DFT results

| Compound | System | Theory | Remark | Result |
|---|---|---|---|---|
| Cu (fcc) sigma-7 (321)[-111] symmetric tilt grain boundary with W solute | substituting for Cu 0.5 Å from the boundary plane, one solute atom per 0.96 nm² | r²SCAN | this method missed its lab check | segregation energy from substitutional solution in bulk copper (negative when the solute is bound) -0.39 eV |
| tellurium at the coincidence-lattice interface of copper (111) with the (0001) face of β-phase Si3N4 | one solute atom per 0.50 nm², matched at 9:1 surface cells, rotated by 0°, Si3N4 strained by -0.3% and -0.3% | r²SCAN | not checked against measurements; an idealized interface, with no sites tried inside the Si3N4 | min E_seg vs. substitutional solute in bulk Cu (E_seg < 0: segregation favored) -0.95 eV |
| Mg segregated to the coincidence interface between Cu(001) and TiN(001) | substituting on the most open Cu site, one solute atom per 0.83 nm², matched at 13:9 surface cells, rotated by 33.7°, TiN strained by 1.5% and 1.5% | r²SCAN | not checked against measurements; an idealized interface, with no sites tried inside the TiN | segregation energy from substitutional solution in bulk copper (negative when the solute is bound) -0.71 eV |
| zirconium at the coincidence-lattice interface between Cu(111) and the C-terminated (-1-1-1) face of cubic 3C-SiC | one solute atom per 0.72 nm², matched at 13:9 surface cells, rotated by 13.9°, SiC strained by -1.4% and -1.4% | GGA-PBEsol | not checked against measurements; an idealized interface, with no sites tried inside the SiC | min E_seg vs. substitutional solute in bulk Cu (E_seg < 0: segregation favored) -2.04 eV |